Simulation summary

When ordered AlP0.5As0.5 in R3m is calculated with r²SCAN+D4, the calculated minimum vertical band gap is 2.577 eV.

We ran HSE06 on ordered Ge0.25Si0.75 in P3m1 (-0.8% biaxial strain in the (0001) plane) and found that its calculated minimum vertical band gap is 1.594 eV.

Measurements on LiF (Fm-3m) at ambient pressure find a band gap of 13.7 eV (single crystal, optical absorption). When LiF in Fm-3m (at 4.5 GPa) is calculated with HSE06@PBE, the calculated minimum vertical band gap is 11.91 eV.

When YTlS2 in R-3m (on the lattice of KYS2) is calculated with HSE06@PBE, the calculated minimum vertical band gap is 3.035 eV.

In experiments on unstrained SrCl2 (Fm-3m), the band gap is 7.5 eV. When cubic strontium dichloride (+1% biaxial strain in the (001) plane) is calculated with HSE06@PBE, the calculated minimum vertical band gap is 6.784 eV.

Measurements on unstrained NaF (Fm-3m) find a band gap of 11.5 eV. When villiaumite (sodium fluoride) (-2% uniaxial strain along [110]) is calculated with PBE0@PBE, the calculated minimum vertical band gap is 9.292 eV.

When CaS (Fm-3m) at ambient pressure is measured, the smallest direct gap is 5.3 eV. When rock-salt calcium monosulfide (at 1 GPa) is calculated with GW (G0W0 from PBE), the calculated minimum vertical band gap is 4.978 eV.

We ran LDA on InYN2 in R-3m (on the lattice of ScInN2) and found that its calculated minimum vertical band gap is 0.959 eV.